Pd6Au2Ag (C2/m), neutral Ag vacancy, 36-atom cell, from the pure elements / hybrid DFT (HSE06) (remark: doubtful: it includes the strain energy of another functional's geometry) / E_form: 1.47 eV
MgAg2MnO4 (P2/m, #10), neutral V(Ag) (site 1 of 2), 32-atom cell, μi = μi(pure element) / WC (remark: doubtful: it includes the strain energy of another functional's geometry) / E_form: 1.74 eV
Ga3N2As (P3m1, #156), neutral V(N) (site 3 of 4), 36-atom cell, μi = μi(pure element) / hybrid DFT (HSE06) (remark: doubtful: it includes the strain energy of another functional's geometry) / E_form: 3.01 eV
TlPdF3 (Pm-3m, #221), neutral F(i), 40-atom cell, μi = μi(pure element) / hybrid DFT (HSE06) (remark: doubtful: it includes the strain energy of another functional's geometry) / E_form: -0.43 eV
Ac2MnNiO6 (C2/m, #12), neutral Ni(Mn), 40-atom cell, μi = μi(pure element) / BEEF-vdW (remark: doubtful: it includes the strain energy of another functional's geometry) / E_form: 3.31 eV
SrMgRh2Ge2 (P4mm), neutral Rh-on-Mg antisite, 24-atom cell, from the pure elements / DFT (PBEsol) / E_form: 0.70 eV
GaNbO4 (I4_1md, #109), neutral V(Ga), 36-atom cell, μi = μi(pure element) / optPBE-vdW (remark: doubtful: it includes the strain energy of another functional's geometry) / E_form: 9.06 eV
Ti5WRu4 (P4/mmm, #123), neutral V(W), 40-atom cell, μi = μi(pure element) / DFT (PBEsol) / E_form: 1.91 eV
La3Pt4Zn4 (C2/m, #12), neutral V(La) (12-fold site), 33-atom cell, μi = μi(pure element) / hybrid DFT (HSE06) (remark: doubtful: it includes the strain energy of another functional's geometry) / E_form: 3.24 eV
Ti2Mn2Rh2GaAl (P-4m2, #115), neutral V(Ti) (site 1 of 2), 32-atom cell, μi = μi(pure element) / PET-OMat-S (machine-learned potential) / E_form: 2.24 eV
β-RbCO2, neutral V(C), 32-atom cell, μi = μi(pure element) / MACE-MPA-0 (machine-learned potential) / E_form: 3.30 eV
Ba2Cu4SnSb3 (P-4m2, #115), neutral V(Cu) (site 1 of 3), 30-atom cell, μi = μi(pure element) / hybrid DFT (HSE06) (remark: doubtful: it includes the strain energy of another functional's geometry) / E_form: 0.69 eV
Ti2MoRh9 (P4/mmm, #123), neutral V(Ti), 48-atom cell, μi = μi(pure element) / hybrid DFT (HSE06) (remark: doubtful: it includes the strain energy of another functional's geometry) / E_form: 5.55 eV
In2Ga4AlSb7 (Imm2, #44), neutral Sb(In), 28-atom cell, μi = μi(pure element) / optPBE-vdW (remark: doubtful: it includes the strain energy of another functional's geometry) / E_form: 1.42 eV
SnGe5Si2 (Amm2, #38), neutral V(Ge) (site 2 of 4), 32-atom cell, μi = μi(pure element) / DFT (PBEsol) / E_form: 2.66 eV
Nb14WFe (P4/mmm, #123), neutral Fe(Nb) (site 2 of 5), 32-atom cell, μi = μi(pure element) / DFT (r2SCAN) / E_form: 0.45 eV
YCu11Zn (P-1, #2), neutral V(Cu) (next to 10 Cu), 26-atom cell, μi = μi(pure element) / r2SCAN+SOC (remark: doubtful: it includes the strain energy of another functional's geometry) / E_form: 1.15 eV
SnGe4S2Te3 (Cm, #8), neutral V(Ge) (site 1 of 4), 30-atom cell, μi = μi(pure element) / hybrid DFT (HSE06) (remark: doubtful: it includes the strain energy of another functional's geometry) / E_form: 0.05 eV
Sn3Ge13 (Cm, #8), neutral V(Ge) (site 6 of 13), Ge-rich environment, 48 atoms per supercell / PET-OMAD-S (machine-learned potential) / E_form: 1.84 eV
Zr5N5O2 (C2/m, #12), neutral V(Zr) (next to 5 N and 2 O), 36-atom cell, μi = μi(pure element) / DFT (PBEsol) / E_form: 7.41 eV
LaPt3Sb (I4mm, #107), neutral V(Pt) (9-fold site), 25-atom cell, μi = μi(pure element) / PET-MAD-S 1.6 (machine-learned potential) / E_form: 1.59 eV
HfSnO4 (Pmmm, #47), neutral V(Hf) (site 2 of 2), 24-atom cell, μi = μi(pure element) / DFT (r2SCAN) (remark: doubtful: it includes the strain energy of another functional's geometry) / E_form: 19.11 eV
InGaBP3 (Imm2, #44), neutral Ga(P) (next to 2 B), 30-atom cell, μi = μi(pure element) / PET-OMat-S (machine-learned potential) / E_form: 0.72 eV
CdO (Pmmn, #59), neutral V(Cd) (site 1 of 2), Cd-rich environment, 24 atoms per supercell / revTPSS (remark: doubtful: it includes the strain energy of another functional's geometry) / E_form: 4.83 eV